DFT results

α-cristobalite SiO2(101) with 4.9 Si-CH3 per nm², C atom (in C2H6N; bonded to 3 H and N; 0.2 Å above the adsorbate-free surface's top heavy atom; one of 2 alike) of reacted Sn(NMe2)4 (split into C7H21N3Sn (with CH3 from the slab, with no bond to the surface) and C2H6N (on Si)), coverage 0.61 per nm²
functional: HSE06 ΔSCF on r2SCAN+rVV10 geometries
remark: not checked against measurements; other products may be lower
XPS chemical shift of C 1s relative to carbon bonded to 3 H and N in gaseous tetrakis(dimethylamino)tin: -0.91 eV

gaseous RhH(CO), name: carbonylhydridorhodium
functional: binary-encounter-Bethe (BEB) theory on Hartree-Fock orbitals with an ωB97M-V threshold
remark: not checked against measurements; Hartree-Fock's electronic state may differ from DFT's
total ionization cross section at an incident electron energy of 10 eV: 0.269 Å²
total ionization cross section at an incident electron energy of 12 eV: 0.779 Å²
total ionization cross section at an incident electron energy of 15 eV: 1.91 Å²
total ionization cross section at an incident electron energy of 20 eV: 3.68 Å²
total ionization cross section at an incident electron energy of 30 eV: 6.32 Å²
total ionization cross section at an incident electron energy of 50 eV: 8.51 Å²

Si (silicon), antimony-carbon pair (Sb_Si–C_Si), charge 0, spin 1/2, about C3v symmetry, nucleus: Si with 4 Si at 2.34 to 2.36 Å, 6.38 Å from the atom with the most spin, mean of 3 alike
functional: HSE
remark: the isotropic part lacks core polarization
²⁹Si principal hyperfine coupling constant (smallest in magnitude): -9.93 MHz
intermediate-magnitude principal value of the ²⁹Si hyperfine tensor: -11.3 MHz
²⁹Si A-tensor eigenvalue of greatest magnitude: -14.0 MHz

LuPtAl in Pnma, r2SCAN structure, axes b < a < c
functional: GGA-PBEsol
⟨vF⟩: 5.42 ×10⁵ m/s

isolated neutral Zr–Pb atom pair, lowest electronic state found, spin-unrestricted
functional: scalar-relativistic r2SCAN
net number of unpaired spins at a separation of 0.9 Å: 2
net number of unpaired spins at a separation of 1 Å: 2
net number of unpaired spins at a separation of 1.1 Å: 2
net number of unpaired spins at a separation of 1.2 Å: 2
net number of unpaired spins at a separation of 1.3 Å: 2
net number of unpaired spins at a separation of 1.4 Å: 2

Si-doped InAs (F-43m, 6.25% of As sites substituted, 1.1×10²¹ cm⁻³), periodic array of neutral dopants, at the undoped r2SCAN+rVV10 lattice, no spin-orbit coupling
functional: HSE06 on r2SCAN geometries
remark: not checked against measurements
E_VBM − EF: 0.273 eV
εc − εF: 0.659 eV

a-HfO2 (6.7 OH/nm²), surface Hf atom (bonded to 5 O, and to O and Cl of the adsorbate; 3.0 Å below the adsorbate-free surface's top heavy atom) beside reacted SOCl2 (split into ClO2S (with O from the slab, on Hf) and Cl (on Hf)), coverage 0.84 per nm²
functional: HSE06 ΔSCF on r2SCAN+rVV10 geometries
remark: its lab check passed, but had no case like this; one small patch, and a learned potential made the glass; other products may be lower; less sure for a transition metal in a compound
Hf 4f7/2 binding energy shift relative to the substrate peak: 0.61 eV

monoclinic (P21/c) HfO2 with Gd on 3.12% of the cation sites and Ta on 3.12% of the cation sites, stress-free, one quasi-random Hf30GdTaO64 cell
functional: HSE
remark: not checked against measurements
average ion-clamped dielectric constant ε∞: 4.28

formation of the TeF4⁺/O⁻ ion pair in electron collisions with free TeOF4 molecules
functional: r2SCAN-D4//ωB97X-D3(BJ)
remark: not checked against measurements
thermochemical threshold at 0 K: 12.36 eV

InGaZnO4 (amorphous), O atom (bonded to 2 In and 1 Zn; 3.17 Å from the defect) at an O vacancy (charge +2; the missing O was bonded to 2 In and 2 Zn; nearest metals Zn at 2.2 Å, In at 2.3 Å, In at 2.4 Å, Zn at 2.5 Å and Zn at 3.4 Å)
functional: HSE06 on r2SCAN geometries
remark: such values missed their lab check; a learned potential made the glass
¹⁷O quadrupole coupling C_Q (eQV_zz/h): 4.40 MHz

gas-phase reaction GaMe2(NEt2) → GaMe(NEt2) + Me
functional: CCSD(T)//PBE0-D3(BJ)
remark: not checked against measurements
BDE at 298 K: 324.6 kJ mol⁻¹

hydroxylated rutile SnO2(110), with 4.7 terminal OH and 4.7 bridging OH per nm², after adsorbing 3.1 HCl per nm², 1.29 nm² cell
functional: r2SCAN+rVV10
remark: from a provisional projection; sensitive to the slab's thickness
mean ICOHP per H-O bond, added H with 1 O neighbors: -8.95 eV
average H–O ICOBI of added H atoms coordinated to 1 O: 0.74